Q: What does HSE06+SOC give for conduction electrons in ZnAu₂(CN)₈·8H₂O (space group P-1, #2)?
A: The Seebeck coefficient at 900 K (doping 1e+18 per cm³) is -732 μV/K, the Seebeck coefficient at 900 K (doping 1e+19 per cm³) is -534 μV/K, the Seebeck coefficient at 900 K (doping 1e+20 per cm³) is -335 μV/K and the Seebeck coefficient at 900 K (doping 1e+21 per cm³) is -130 μV/K.

Task: estimate the r2SCAN meta-GGA result for SmCuO₂ (space group R-3m, #166) (at 300 K).
Answer: cubic forces at classical thermal displacements percent of harmonic 20, four phonon percent of heat carrying phonons scattering 23 and tunnelling percent of conductivity 1